H-Si(110) surface with each top Si atom singly terminated, etch step (*Si)(*SiH)2SiBr + HBr(g) → (*SiH)2SiBr2 + *SiH (HBr breaking the Si-Si back bond), in-plane cell area of 1.25 nm²
functional: RPBE//r2SCAN+rVV10
remark: r2SCAN+rVV10 missed its lab check on barriers
E_act (adsorbed reactants → TS): 2.46 eV
transition-state energy minus the sum of the isolated reactant energies: 2.48 eV
backward barrier: 2.53 eV

elementary step CH3OH* → CH2OH* + H* on C6H6-covered Mo(110) with 1.7 preadsorbed C6H6 per nm², A = 1.75 nm²
functional: optB88-vdW//rev-vdW-DF2
remark: not checked against measurements
ΔE_rxn (species adsorbed separately): -0.51 eV

Al3Sc (space group Pm-3m), vacancy-mediated migration of Zr, from substitutional Zr on the Al sublattice plus an Al vacancy, the most stable pair having Zr on an Sc site
functional: PBEsol on r2SCAN geometries
remark: not checked against measurements; the host rearranges differently round the pair and the lone vacancy
binding energy of the solute–vacancy pair (positive values mean binding): 0.54 eV

aqueous cleavage of the Si-O bond of Si(OH)2-O in the ring Si(OH)2O(SiH2O)2 (a cluster model of strained SiO2) by HO2⁻ (keeping its O-O bond), 3 extra explicit H2O, [etchant] = 1 M, associative pathway
functional: r2SCAN-D4/SMD//B3LYP-D4
remark: this method missed its lab check
ΔG‡ at 25 °C (maximum rise in G from the reactants or any prior minimum): 53.8 kJ mol⁻¹
lg(k/s⁻¹) per bond from Eyring theory at 25 °C and c(etchant) = 1 mol/L: 3.4

amorphous Ta2O5 with 4.7 OH per nm², O atom (in C7H12HfNO; bonded to H and Hf, and to Ta of the surface) of the adsorbed product of the step O-Hf(C5H5)(NMe2)2* + H2O → O-Hf(C5H5)(NMe2)(OH)* + HNMe2 (earlier: HfCp(NMe2)3 binds at O-H and loses NMe2 as HNMe2), coverage 0.79 per nm²
functional: r2SCAN ΔSCF on r2SCAN+rVV10 geometries
remark: its lab check passed, but had no case like this; one small patch, and a learned potential made the glass; the surface is metastable, as it has a lower form; the product may have lower forms
O 1s binding energy (referenced to the vacuum level of the adsorbate-free surface, calibrated to one measured line): 536.76 eV
O 1s BE shift from the substrate signal: 1.53 eV
initial-state contribution to the O 1s core-level shift relative to the substrate peak: 0.65 eV
core-hole screening contribution to the O 1s BE shift relative to the substrate signal: 0.88 eV

gaseous ScCp2(SH), name: bis(cyclopentadienyl)(sulfanyl)scandium
functional: binary-encounter-Bethe (BEB) theory on G0W0 levels//ωB97X-D3(BJ)
remark: not checked against measurements
total EI cross section (10 eV): 1.12 Å²
total EI cross section (12 eV): 3.34 Å²
total EI cross section (15 eV): 7.29 Å²
total EI cross section (20 eV): 14.2 Å²
total EI cross section (30 eV): 24.0 Å²
total EI cross section (50 eV): 31.3 Å²

RuTi (space group Pm-3m), Mg solute, Δμi ≤ 0 and vacancy E_f ≥ 0 as the only bounds on the rich limits, no limits from other compounds
functional: r²SCAN
remark: this method missed its lab check; this route is in doubt
equilibrium activation energy for diffusion by the Ru vacancy mechanism, relative to its most stable site (Ru-rich limit): 10.12 eV
equilibrium activation energy for diffusion by the Ru vacancy mechanism, relative to its most stable site (Ti-rich limit): 5.43 eV

gaseous HfCl3(OH), name: trichloro(hydroxo)hafnium
functional: G0W0@ωB97X-D3(BJ)//ωB97X-D3(BJ)
remark: not checked against measurements
IE of occupied level 1, numbered from the top with degenerate levels merged: 11.8 eV
IE of occupied level 2, numbered from the top with degenerate levels merged: 12.0 eV
IE of occupied level 3, numbered from the top with degenerate levels merged: 12.5 eV
IE of occupied level 4, numbered from the top with degenerate levels merged: 12.6 eV
IE of occupied level 5, numbered from the top with degenerate levels merged: 13.1 eV
IE of occupied level 6, numbered from the top with degenerate levels merged: 13.7 eV

tetragonal perovskite O3PbTi, Ni substituting for Ti (Ni_Ti)
functional: HSE
remark: less sure for a partly filled d or f shell; a charge may not be stable; a lower state may be missing; the host's gap is unsure; this method missed its lab check
(-2/-3) thermodynamic transition level above the valence band edge: 2.92 eV
(-2/-3) thermodynamic transition level below the conduction band edge: 0.19 eV

amorphous Ga-Zn-O with Ga:Zn = 2:1, Zn atom (bonded to 4 O at 1.93 to 2.00 Å), pristine, quenched model 5
functional: r²SCAN
remark: such values missed their lab check; a learned potential made the glass; the sign means little, as η is near 1
⁶⁷Zn quadrupole coupling constant (C_Q): -8.2 MHz
asymmetry parameter of the nuclear quadrupole interaction: 0.90

bare TiN(100) surface, one impact of a neutral 25 eV F atom, perpendicular incidence, aimed at a spot 0.1 Å from the uppermost Ti, trajectory missing an Ti at 0.2 Å depth by 0.10 Å and an N at 2.2 Å depth by 0.10 Å, substrate temperature 0 K, depths below the highest host atom, negative above it
functional: r2SCAN molecular dynamics
remark: one trajectory, not a mean
kinetic energy (KE) of the bombarding particle after 27.9 fs: 9.23 eV

Hf(NH2)F adsorbed on the Hf/N-terminated HfN(100) surface
functional: rev-vdW-DF2
closest Hf(ads)–N(surf) contact: 2.05 Å
shortest Hf_ads–Hf_surf distance: 3.10 Å
closest F(ads)–Hf(surf) contact: 2.26 Å
closest N(ads)–Hf(surf) contact: 2.35 Å
intramolecular Hf–F bond length of the adsorbed species: 2.06 Å
intramolecular Hf–N bond length of the adsorbed species: 2.16 Å

the aqueous cleavage of the Si-O bond of Si(CH3)2(OH)-OSi(OH)3 (a cluster model of a low-k organosilicate) by F⁻, 3 further explicit waters, etchant at 1 mol/L, associative path
functional: ωB97M-V/SMD//B3LYP-D4
remark: this method missed its lab check
electronic energy of the pre-reaction complex with respect to the separated reactants: -76.1 kJ mol⁻¹
electronic energy change on forming the intermediate adduct from the isolated reactants: -31.8 kJ mol⁻¹
electronic energy of the second transition state (Si–O bond breaking) with respect to the isolated reactants: -16.2 kJ mol⁻¹
electronic energy ΔE of the product complex referenced to the free reactants: -44.7 kJ mol⁻¹

amorphous LaAlO3, one H2 molecule, at one cell's lowest site, centred 2.34 Å from the nearest atom of the undisturbed glass, closest contact H to O 2.10 Å
functional: r2SCAN+rVV10
remark: not checked against measurements; a learned potential made the glass
solution energy (relative to the free gas, negative if bound): -0.01 eV
zero-point energy correction to the solution energy: 0.14 eV

Al2SiO5 (amorphous), reaction Si-O + H2 → Si-H + H-O of one molecule with one Si-O bond, a single typical 1.61 Å bond between the attacked Si (bound to 4 O) and the leaving O (bound to 2 Si, bond angle 144°)
functional: r2SCAN+rVV10
remark: this method missed its lab check on reaction energies; a learned potential made the glass; the search is unsure in glasses with a metal
reaction free energy ΔG (T = 25 °C, p = 1 bar for each gas): 2.09 eV
reaction free energy ΔG (T = 400 °C, p = 1 bar for each gas): 2.58 eV
reaction free energy ΔG (T = 900 °C, p = 1 bar for each gas): 3.25 eV

amorphous In-Ga-Zn-O (In:Ga:Zn = 2:3:1), O atom (bonded to 1 In and 2 Ga; 2.65 Å from the defect) at interstitial H (charge -1; as a hydroxyl; nearest metals In at 2.6 Å, Ga at 2.6 Å, In at 2.7 Å, Ga at 2.8 Å and In at 2.8 Å)
functional: HSE06 on r2SCAN geometries
remark: such values missed their lab check; a learned potential made the glass; metals trap two of the electrons, and in HSE06 such forms are almost never as stable as charge +1; includes a lasting rearrangement of the glass
¹⁷O quadrupole coupling constant (C_Q): 5.70 MHz

cation-codoped polar orthorhombic Hf0.5Zr0.5O2 containing Y (3.12% of cation sites) and P (3.12% of cation sites), cell and ions relaxed to zero stress, single Hf15Zr15YPO64 SQS cell, single-domain state, 1 along the long axis, 3 along P measured from the fluorite phase
functional: r2SCAN+rVV10
clamped-ion contribution to the piezoelectric constant e33: 0.58 C m⁻²
e33, ionic part: -1.91 C m⁻²
clamped-ion elastic modulus C33: 432 GPa

β-PbF2 (111) surface, ligand transfer F* + SiHCl(CH3)2 → Cl* + SiHF(CH3)2, which hands Cl to a top Pb atom (originally bonded to 7 F), cell area 1.35 nm²
functional: RPBE//r2SCAN+rVV10
remark: r2SCAN+rVV10 missed its lab check on barriers
E(TS) − E(adsorbed state): 0.56 eV
relative energy of the transition state, with the separated reactants as zero: 0.84 eV

amorphous In-Zn oxide (In:Zn = 2:1), H atom (neighbours In at 1.99 Å (which has 5 O), In at 2.06 Å (5 O); nearest O at 2.58 and 2.63 Å) at interstitial H (charge -1; as H on metal; nearest metals In at 2.0 Å, In at 2.1 Å, In at 2.8 Å, In at 3.0 Å and Zn at 3.0 Å)
functional: HSE06 on r2SCAN geometries
remark: such values missed their lab check, which had only other elements; a learned potential made the glass; usually not the lowest form at this charge; includes a lasting rearrangement of the glass
²H QCC (C_Q): 0.046 MHz
asymmetry parameter of the nuclear quadrupole interaction: 0.06

wurtzite AlN (space group P6_3mc), Ni interstitial defect (Ni_i), 1 × 10²⁰ cm⁻³ defects in the +1 charge state, 1 unpaired electron each, excluding scattering by free carriers
functional: r2SCAN + T-matrix and Boltzmann transport
remark: this method missed its lab check on dopants that give free carriers; the defect's scattering is probably a little low; leaves out scattering by the defect's spin or reorientation
κL (⊥ c, 300 K): 114 W/mK
κL ∥ c at 300 K: 116 W/mK

TiSi2O6 (amorphous), one Ne atom, at one cell's bottleneck, in a ring of 1 Ti, 7 Si and 8 O atoms, centred 1.75 Å from the nearest atom of the undisturbed glass, closest contact Ne to O 2.46 Å, at the transition state
functional: r2SCAN+rVV10
remark: a learned potential made the glass
highest harmonic frequency of the guest (host atoms fixed): 240 1/cm
2nd highest harmonic frequency of the guest (host atoms fixed): 180 1/cm

gaseous Fe(dmbd), name: (2,3-dimethylbutadiene)iron
functional: G0W0@ωB97X-D3(BJ)//ωB97X-D3(BJ)
remark: not checked against measurements
IE of occupied level 25, numbered from the top with degenerate levels merged: 15.8 eV
IE of occupied level 26, numbered from the top with degenerate levels merged: 16.3 eV
IE of occupied level 27, numbered from the top with degenerate levels merged: 19.7 eV
IE of occupied level 28, numbered from the top with degenerate levels merged: 21.3 eV
IE of occupied level 29, numbered from the top with degenerate levels merged: 22.4 eV
IE of occupied level 30, numbered from the top with degenerate levels merged: 23.4 eV

amorphous Ga-Zn-O with Ga:Zn = 1:1, O atom (neighbours Ga at 1.87 Å (which has 4 O), Ga at 1.88 Å (4 O), Ga at 2.03 Å (3 O); 2.61 Å from the defect) at an O vacancy holding one H (charge -1; as H on metal; the missing O was bonded to 2 Ga and 1 Zn; nearest metals Ga at 1.7 Å, Ga at 2.0 Å, Zn at 2.2 Å, Ga at 3.6 Å and Ga at 3.6 Å)
functional: LAK ΔSCF on r2SCAN geometries
remark: not checked against measurements; a learned potential made the glass; metals trap two of the electrons; without the cell's charged background, about 0.2 eV higher per unit of positive charge
O 1s chemical shift in binding energy, referenced to the average of all O sites in the defect-free film: -0.14 eV

Ga diffusion along the coincidence interface of Rh(111) with Ti-terminated TiN(111), matched at 16:13 surface cells, rotated by 13.9°, TiN strained by -0.4% and -0.4%
functional: GGA-PBEsol
remark: the same calculation in r2SCAN missed its lab check; an idealized interface; metastable, as the host can rebuild around the defect
energy of the segregated solute minus that at its most stable site in bulk Rh: -0.11 eV

TiI4* on Al-terminated Al3Ti(110) precovered by C2H5* at 5.7 nm⁻², A = 1.4 nm²
functional: r2SCAN+rVV10//rev-vdW-DF2
remark: the same calculation in rev-vdW-DF2 missed its lab check on clean surfaces; may include the slab's own magnetism; it binds differently on the clean surface
adsorption energy penalty vs. the clean surface (positive = weaker binding): 2.17 eV

aqueous [Zn(H2PO4)3(H2O)3]⁻ ion, octahedral, singlet, ligand bound by 2 phosphoryl O and 1 phosphoryl OH, protonated at coordinated phosphoryl O and phosphoryl O ×5; ligand, in any protonation state: phosphate
functional: B3LYP-D4/C-PCM with no outer waters
minimum Zn–O(phosphoryl) bond distance: 2.061 Å
d_max(Zn–O_phosphoryl): 2.113 Å
bond length from Zn to the ligand's phosphoryl OH: 2.246 Å
shortest Zn–OH2 bond length: 2.114 Å
longest Zn–water bond distance: 2.155 Å

Y interstitial in a-Ta50C25N25, largest interstitial voids as initial sites, relaxed, arithmetic mean over sites
functional: PBEsol on r2SCAN geometries
remark: not checked against measurements; a learned potential made the glass; an estimate, as the glass settled further at some sites
formation energy in the Y-rich limit (bulk Y reference): -0.81 eV

m-HfO2, Ca–W defect pair (Ca_Hf–W_Hf), charge -1, spin 1/2, about C1 symmetry, nucleus: Hf with 7 O at 2.03 to 2.33 Å, 3.4 Å from the atom with the most spin
functional: r2SCAN on HSE06 geometries
remark: hardly checked against measurements for such a metal; the isotropic part lacks core polarization
¹⁷⁷Hf isotropic hyperfine parameter a_iso: 5.55 MHz
dipolar ¹⁷⁷Hf hyperfine coupling constant T (A∥ = a_iso + 2T): 0.71 MHz

TiCpCl3 adsorbed on Al-terminated γ-TiAl(110) precovered with 7.3 Cl per nm², 1.37 nm² cell
functional: optB88-vdW//rev-vdW-DF2
remark: the same calculation in rev-vdW-DF2 missed its lab check on clean surfaces; the surface itself rearranges; the layer rearranges into a lower form than its reference; the search may have missed a lower arrangement of the layer; may include a further rebuilding of the surface; the layer is metastable
adsorption energy E_ads (negative = bound): -1.28 eV
adsorption energy penalty vs. the clean surface (positive = weaker binding): -0.21 eV

clean Co(0001), ordered monolayer of the amine C10H6F17N (R-NH2 → RNH2*, R = 1H,1H,2H,2H-perfluorodecyl), areal density 3.81 nm⁻², 2-molecule supercell
functional: r2SCAN+rVV10 on rev-vdW-DF2 geometries
remark: not checked against measurements; uncertain by about 0.2 μB
ΔM_spin of the FM slab upon adsorption: -0.1 μB per molecule

SiH3(NMe2) adsorbed on Ge(110), with one H on each top Ge atom, coverage 0.74 per nm², intact
functional: r2SCAN+rVV10
shortest adsorbate-surface H···H contact (non-bonded): 2.29 Å
maximum adsorption-induced Si–H bond length change: 0.013 Å
maximum adsorption-induced Si–N bond length change: 0.010 Å

single H adatom on the Ag(100) surface
functional: RPBE
remark: not checked against measurements
adsorption energy relative to the free atom (negative = bound): -1.847 eV